formula & case & theory & magnetic moment [μB per atom] \\
\hline
B2 GdAu & P = 4 GPa & r²SCAN & 3.64 \\